Computed values

* yttrium nickel borocarbide (I4/mmm), biaxially strained by -2% in the (001) plane: GGA-PBE near-Fermi-level density of states (DOS, window half-width ≈ 0.2 eV) 0.498 states/eV per atom, E_strain 8.286 meV per atom, average in-plane normal stress (+ tensile, − compressive) -6.490 GPa